Simulation summary

- monoclinic ZrO2 (P21/c), Ti on Zr's site next to a vacancy of O, charge 0, spin 1, on the O site with 3 Zr at a mean 2.09 Å, about C1 symmetry, nucleus: Zr with 6 O at 2.04 to 2.16 Å, 4.14 Å from the atom with the most spin: r²SCAN on HSE06 geometries (remark: hardly checked against measurements for such a metal; the isotropic part lacks core polarization; in a test radical the isotropic part was over 25% off the all-electron value) b(⁹¹Zr) (axial hf coupling, A∥ = a + 2b) -3.60 MHz